r²SCAN, from the optical spectrum gives BaPdGe2 in No. 59 a plasma frequency of the Drude term of 4.02 eV.
AMSET without the carriers' screening of phonons (r²SCAN's bands fitted to HSE06's, with spin-orbit coupling) predicts that NaZn2InTe4 in No. 121 has a relative contribution of polar optical phonons to hole scattering in the pure crystal at 600 K of 96 %, a p-type power factor anisotropy at 600 K (AMSET, best-axis peak over worst-axis value at the same doping) of 1.0, an AMSET best-axis power factor S²σ at optimal hole doping at 600 K of 9.8 μW/(cm K²), an AMSET electrical conductivity at 600 K for a hole concentration of 10¹⁹ cm⁻³ of 21 S/cm and a μp from AMSET at 600 K and 10¹⁹ holes/cm³ of 13 cm²/(V s).
r²SCAN predicts that CuNi4Se8 in No. 216 has a volume of 19.2 A^3/atom.
PBEsol gives YHf2Co9 in No. 166 an average current spin polarisation with electron–phonon scattering alone of 85 %, a maximum current spin polarization in any direction (electron–phonon scattering only) of 85 %, a magnitude of the average transport spin polarization (electron–phonon scattering only) of 85 % and a ρel-ph (T = 300 K, lowest-resistivity direction) of 61.45 μΩ-cm.
r²SCAN+rVV10 predicts that TiSCl in No. 59 has a formation energy from the elements of -1.79 eV/atom.
r²SCAN predicts that Y5Ru2O12 in No. 12 has a mass density of 5.60 g/cm³, a decomposition energy ΔEd (compound minus competing phases) of -27 meV per atom and a cohesive energy of 6.55 eV/atom.
r²SCAN predicts that Mg2Zr3O8(10-13) surface in No. 186 has an E_surf of 1.19 J m⁻².
HSE06 gives Ag2CdGeTe2Se2 in No. 5 (temperature: 300) a phonon thermal conductivity in the direction of highest conductivity at 300 K from HSE06 Boltzmann transport calculations of 1.04 W/m·K, a Tr(κL)/3 of the isotope-pure crystal at 300 K from the phonon Boltzmann equation with HSE06 of 0.96 W/m·K, a fractional four-phonon scattering rate Γ4/Γ_tot of heat-carrying phonons at 300 K from the HSE06 Boltzmann transport equation (BTE) of 24.6 %, a MFP below which phonons contribute 50% of κ_lat at 300 K (HSE06, BTE) of 50.8 nm, a lattice contribution to the a-axis thermal conductivity at 300 K (HSE06 + BTE) of 0.89 W/m·K and a κL along b at 300 K (BTE, HSE06) of 0.98 W/m·K.
r²SCAN predicts that KEr4Ge4 in No. 62 has a formation energy from the elements of -0.68 eV/atom.
PBEsol, for the best-conducting or the mean polarisation predicts that ErZn2 in No. 74 (wavelength: 555, thickness: 200) (remark: above a zero of ε1 at 2.25 eV that is too damped to count) has a first plasmon energy Ep (best-conducting or mean polarisation) of 13.22 eV.
HSE06 predicts that Sr3GeBr2 in No. 12 has a volume of 35.1 A^3/atom.
HSE06 predicts that Sr9Sn3N2 in No. 164 has a MFP below which phonons contribute 50% of κ_lat at 300 K (HSE06, BTE) of 8.7 nm and a fractional four-phonon scattering rate Γ4/Γ_tot of heat-carrying phonons at 300 K from the HSE06 Boltzmann transport equation (BTE) of 14.7 %.
r²SCAN+rVV10 gives the (001) surface of Sc4MgIn3 in I4/mmm an E_surf of 1.56 J m⁻².
r²SCAN+rVV10 predicts that the (110) surface of Au4InSb3 in Cmmm (remark: perhaps lowered by a distortion) has an E_surf of 0.73 J m⁻².
HSEsol gives Mg2Si2As3P in C2 (remark: without LO-TO splitting) a highest Γ-point phonon frequency of 474 1/cm.
r²SCAN predicts that CsAu3Ga2(011) surface in No. 62 has an E_surf of 0.52 J m⁻².
r²SCAN predicts that CaNi4P2(100) surface in No. 136 (without spin polarization) has a workfunction of 2.71 eV.
Boltzmann equation in r²SCAN+U gives Mn3Cr(PO4)4 in No. 1 (temperature: 300) a mean relative phonon linewidth at 300 K (BTE, r2SCAN+U) of 1.72 % and a wave-like tunneling fraction of the lattice thermal conductivity at 300 K from the Boltzmann transport equation with r2SCAN+U of 6.68 %.
r²SCAN gives Cd3BeTe4 in No. 215 (temperature: 300) a lattice contribution to the c-axis thermal conductivity at 300 K from Boltzmann transport theory at the r2SCAN level of 4.69 W/m·K.
r²SCAN gives scheelite dysprosium vanadate a shear elastic modulus of 66 GPa and an elastic modulus of 175 GPa.
r²SCAN+rVV10 gives Tl3Sn2Bi4 in No. 66 a hyperbolic bandwidth of 0.00 eV, a chroma in the L*a*b* color space of 3, a color coordinate L* of 85.8, an a* (redness/greenness) of 3, a b* color value (+ yellow, − blue) of 0.0 and a lowest of the three principal plasma energies of 5.08 eV.
HSEsol gives PbCuAsO4 in No. 2 a formation energy from the elements of -1.19 eV/atom.
r²SCAN gives ScTiAs(001) surface in No. 139 a workfunction of 2.48 eV.
r²SCAN+rVV10 predicts that TlAg4Se3 in No. 123 has a formation energy from the elements of -0.15 eV/atom.
Boltzmann equation in r²SCAN, with Zn's mass set to 9 gives K2Zn3SiAs4 in No. 21 (temperature: 300, mass of: Zn, mass: 9.0) a relative coherence contribution to the lattice thermal conductivity at 300 K (BTE, r2SCAN, one element's mass changed) of 13.05 %, a four-phonon scattering fraction for heat-carrying modes at 300 K from the Boltzmann transport equation with r2SCAN and an altered atomic mass for one element of 16.3 %, a phonon mean free path at 50% cumulative lattice thermal conductivity at 300 K (BTE, r2SCAN, one element's mass changed) of 9.0 nm, a κph,a (300 K, r2SCAN BTE, modified mass for one atomic species) of 2.62 W/m·K, a κL along b at 300 K (r2SCAN, phonon BTE, modified mass for one element) of 0.83 W/m·K and a phonon thermal conductivity in the c direction at 300 K from the BTE with r2SCAN force constants and one element assigned a different mass of 2.59 W/m·K.
r²SCAN+U gives CuGaTeO6 in P42nm (temperature: 300) a four-phonon contribution to the total scattering rate of heat-carrying phonons at 300 K (BTE, r2SCAN+U) of 3.8 % and a phonon mean free path at 50% cumulative lattice thermal conductivity at 300 K (BTE, r2SCAN+U) of 87.0 nm.
r²SCAN predicts that Ta3SiC2 in No. 194 has a mass density of 12.88 g/cm³, a decomposition energy ΔEd (compound minus competing phases) of 76 meV per atom, a cohesive energy of 7.84 eV/atom and a total DOS at the Fermi energy of 0.48 per eV per atom.
r²SCANh predicts that Hg2CdTe2Se in No. 44 has a volume of 33.0 A^3/atom.
HSE06 gives Ba4PdO6 in No. 167 a lattice contribution to the a-axis thermal conductivity at 300 K (HSE06 + BTE) of 2.48 W/m·K, a κL along b at 300 K (BTE, HSE06) of 2.48 W/m·K, a lattice thermal cond. κ_latt ∥ c (T = 300 K, HSE06, Boltzmann eq.) of 3.08 W/m·K, a MFP below which phonons contribute 50% of κ_lat at 300 K (HSE06, BTE) of 17.1 nm, a Tr(κL)/3 of the isotope-pure crystal at 300 K from the phonon Boltzmann equation with HSE06 of 2.69 W/m·K and a fractional four-phonon scattering rate Γ4/Γ_tot of heat-carrying phonons at 300 K from the HSE06 Boltzmann transport equation (BTE) of 5.9 %.
G0W0 from r²SCAN gives Ba2RhAu in No. 38 a τe at 2 eV (G₀W₀) of 4.93 fs, a hot-electron inelastic mean free path at 2 eV calculated with G0W0 of 1.6 nm, a hot-electron inelastic mean free path at 5 eV calculated with G0W0 of 0.6 nm, a hot-hole lifetime at 2 eV (G0W0) of 1.7 fs and a hot-hole inelastic mean free path λh at 2 eV from one-shot GW of 0.3 nm.
r²SCAN+rVV10 predicts that SrPb2SnTe4 in No. 166 has a total magnetic moment per atom of 0.00 μB per atom.
r²SCAN predicts that cobaltite (cobalt sulfarsenide) has a formation energy from the elements of -0.47 eV/atom.